First-principles data

| crystal | space group | system | method | remark | result |
|---|---|---|---|---|---|
| KBa2BiO5 | Immm | -1.5% biaxial strain in the (010) plane | MACE-MPA-0 (machine-learned potential) | - | elastic strain energy 4.161 meV per atom; avg. in-plane stress (+ = tension) -2.272 GPa |
| paraelectric LiTaO₃ | - | +6.75% shear strain between [0001] and [1-100] | PET-OMAD-S (machine-learned potential) | - | elastic strain energy 16.39 meV per atom; σ_shear 7.320 GPa |
| rocksalt CeN | - | +1% biaxial strain in the (111) plane, other dimensions held | MACE-MPA-0 (machine-learned potential) | - | elastic strain energy 3.346 meV per atom; avg. in-plane stress (+ = tension) 3.277 GPa |
| A15 Nb₃Sn | Pm3̄n | +2% biaxial strain in the (001) plane | MACE-MPA-0 (machine-learned potential) | - | elastic strain energy 11.99 meV per atom; avg. in-plane stress (+ = tension) 5.065 GPa |
| yttrium nickel boride (YNi₄B) | P6/mmm | -0.5% biaxial strain in the (0001) plane | SevenNet-l3i5 (machine-learned potential) | - | elastic strain energy 0.525 meV per atom; avg. in-plane stress (+ = tension) -1.368 GPa |
| HfSe3 | Cmcm | +1% biaxial strain in the (010) plane, other dimensions held | r2SCAN+D3(BJ) | - | elastic strain energy 2.013 meV per atom; avg. in-plane stress (+ = tension) 1.371 GPa |
| GaBP₂ | P3m1 | +1.6% biaxial strain in the (11-20) plane | PET-MAD-S 1.6 (machine-learned potential) | - | elastic strain energy 6.947 meV per atom; avg. in-plane stress (+ = tension) 4.280 GPa |
| MoP | P-6m2 | +1.2% shear strain between [11-20] and [0001] | PET-MAD-S 1.6 (machine-learned potential) | - | elastic strain energy 1.006 meV per atom; σ_shear 1.829 GPa |
| Mg2Zn3S2Se3 | Imm2 | +2% biaxial strain in the (010) plane, other dimensions held | PET-OMat-S (machine-learned potential) | - | elastic strain energy 7.285 meV per atom; avg. in-plane stress (+ = tension) 2.387 GPa |
| barium nickel oxide (Ba₃Ni₂O₆) | I4/mmm | -1.6% biaxial strain in the (100) plane | DFT-PBEsol | doubtful | elastic strain energy 3.583 meV per atom; avg. in-plane stress (+ = tension) -2.121 GPa |
| GaIn3AlN5 | R3m | -2.25% uniaxial strain along [11-20] | r2SCAN+D4 | - | elastic strain energy 4.260 meV per atom; uniaxial normal stress (compression negative) -4.534 GPa |
| L10 NbIr | - | +2% uniaxial strain along [001], other dimensions held | DFT-PBEsol | doubtful | elastic strain energy 8.265 meV per atom |
| Ag2SnCl6 | R-3 | -3% biaxial strain in the (0001) plane, other dimensions held | r2SCAN+D3(BJ) | - | elastic strain energy 11.18 meV per atom; avg. in-plane stress (+ = tension) -2.452 GPa |
| W3Mo3Ni2 | P4mm | +3% shear strain between [001] and [110] | EAM (force field) | - | elastic strain energy 3.185 meV per atom; σ_shear 2.159 GPa |
| scandium copper oxide (ScCu₇O₁₂) | Im3̄ | +3% biaxial strain in the (110) plane, other dimensions held | SevenNet-l3i5 (machine-learned potential) | - | elastic strain energy 19.61 meV per atom; avg. in-plane stress (+ = tension) 10.06 GPa |
| Cu₂GeSe₃ | Cc | +3.6% shear strain between [100] and [010] | DFT-r2SCAN | - | elastic strain energy 2.990 meV per atom; σ_shear 1.217 GPa |